the learned potential PET-OMat, at its own relaxed structure and not DFT's gives Zn2Cu2MgHo [Imm2, #44] a volume in a learned potential, at its own relaxed structure of 16.53 Å³ per atom, a formation energy in a learned potential, at its own relaxed structures of -0.273 eV per atom and an energy above rivals in a learned potential, at its own relaxed structures of 11 meV per atom.
the learned potential PET-OMATPES, at its own relaxed structure and not DFT's predicts that AgCo3CrSe5 [R3m] has a volume in a learned potential, at its own relaxed structure of 21.30 Å³ per atom, a formation energy in a learned potential, at its own relaxed structures of -0.400 eV per atom and an energy above rivals in a learned potential, at its own relaxed structures of 40 meV per atom.
the learned potential PET-MAD, at its own relaxed structure and not DFT's predicts that Ba4CuO5 [P21/m] has a volume in a learned potential, at its own relaxed structure of 19.60 Å³ per atom, a formation energy in a learned potential, at its own relaxed structures of -2.359 eV per atom and an energy above rivals in a learned potential, at its own relaxed structures of 81 meV per atom.
the learned potential PET-OMATPES, at its own relaxed structure and not DFT's gives Ni2LaLi4N3 [R-3m, #166] a volume in a learned potential, at its own relaxed structure of 12.26 Å³ per atom, a formation energy in a learned potential, at its own relaxed structures of -0.607 eV per atom and an energy above rivals in a learned potential, at its own relaxed structures of 38 meV per atom.
the learned potential PET-MAD, at its own relaxed structure and not DFT's predicts that Ti3Hf2Ge3B [P63/mcm, #193] has a volume in a learned potential, at its own relaxed structure of 15.89 Å³ per atom, a formation energy in a learned potential, at its own relaxed structures of -0.726 eV per atom and an energy above rivals in a learned potential, at its own relaxed structures of 123 meV per atom.
the learned potential PET-OMat, at its own relaxed structure and not DFT's predicts that Bi2CuTm5 [I4/mcm, #140] has a volume in a learned potential, at its own relaxed structure of 26.83 Å³ per atom, a formation energy in a learned potential, at its own relaxed structures of -0.432 eV per atom and an energy above rivals in a learned potential, at its own relaxed structures of 36 meV per atom.
the learned potential PET-OMATPES, at its own relaxed structure and not DFT's gives GaNiSc2 [Fm-3m, #225] a volume in a learned potential, at its own relaxed structure of 17.27 Å³ per atom, a formation energy in a learned potential, at its own relaxed structures of -0.556 eV per atom and an energy above rivals in a learned potential, at its own relaxed structures of 42 meV per atom.
the learned potential PET-OMATPES, at its own relaxed structure and not DFT's predicts that VMn2NiO6 [P1, #1] has a volume in a learned potential, at its own relaxed structure of 9.92 Å³ per atom, a formation energy in a learned potential, at its own relaxed structures of -2.042 eV per atom and an energy above rivals in a learned potential, at its own relaxed structures of 33 meV per atom.
the learned potential PET-OMATPES, at its own relaxed structure and not DFT's predicts that Ni3Mn3GeAs2 [P3m1, #156] has a volume in a learned potential, at its own relaxed structure of 14.60 Å³ per atom, a formation energy in a learned potential, at its own relaxed structures of -0.417 eV per atom and an energy above rivals in a learned potential, at its own relaxed structures of 21 meV per atom.
the learned potential PET-MAD, at its own relaxed structure and not DFT's gives AuAgS2 [P-4n2, #118] a volume in a learned potential, at its own relaxed structure of 20.46 Å³ per atom, a formation energy in a learned potential, at its own relaxed structures of -0.065 eV per atom and an energy above rivals in a learned potential, at its own relaxed structures of 52 meV per atom.
the learned potential PET-OMATPES, at its own relaxed structure and not DFT's gives Hf6V7B16 [Imm2] a volume in a learned potential, at its own relaxed structure of 10.12 Å³ per atom, a formation energy in a learned potential, at its own relaxed structures of -0.859 eV per atom and an energy above rivals in a learned potential, at its own relaxed structures of 93 meV per atom.
the learned potential PET-OMATPES, at its own relaxed structure and not DFT's predicts that VBrCl [Pbcm] has a volume in a learned potential, at its own relaxed structure of 26.91 Å³ per atom, a formation energy in a learned potential, at its own relaxed structures of -1.323 eV per atom and an energy above rivals in a learned potential, at its own relaxed structures of 169 meV per atom.